Crystal & Space group & Theory & Remark & Result \\
\hline
SrBiNbO5 & P21/c & r2SCAN+rVV10 & - & magnetic moment 0.0 μB/atom \\
monoclinic BaTi₃Ga₅ & P2₁/m & r2SCAN & the magnetic order is undecided & magnetic moment 0.0 μB/atom \\
orthorhombic MgTa₂N₄ & P2₁2₁2₁ & r2SCAN & - & formation energy -1.3 eV/atom \\
tetragonal Cr₂ThO₄ & I4₁/a & r2SCAN+U & - & density 7.61 g/cm³; energy above competing phases 110 meV/atom \\
monoclinic BiMo₂O₇ & P2₁ & r2SCAN+rVV10 & - & formation energy -1.9 eV/atom \\
rhombohedral ordered Sc₀.₈In₀.₂N & R3̄m & r2SCAN & - & density 5.21 g/cm³; energy above competing phases 42 meV/atom; cohesive energy 5.97 eV/atom \\
tetragonal BaSrCu₂S₃ & I4mm & r2SCAN & - & volume 25 Å³/atom \\
monoclinic nickel pyrophosphate (Ni₂P₂O₇) & C2/c & r2SCAN+U & - & largest atomic moment 1.71 μB; magnetisation 0.00 T; lead of parallel spins over the best other order -2 meV per magnetic atom \\
orthorhombic VOSe & Pnma & r2SCAN+rVV10 & - & formation energy -1.6 eV/atom \\
orthorhombic Ti₂SeS₂ & Fddd & r2SCAN+rVV10 & - & volume 18 Å³/atom \\
orthorhombic Co₃Al₂B₂ & Cmmm & r2SCAN & - & magnetic moment 0.3 μB/atom \\
triclinic Ag₂InSbO₆ & P1̄ & r2SCAN+rVV10 & - & volume 13 Å³/atom \\